At the HSE06+D3(BJ) level, TaNbSe [Imma] (remark: doubtful: it includes the strain energy of another functional's geometry) shows an energy relative to the P4mm order with 54% unlike pairs of 2.924 meV/atom.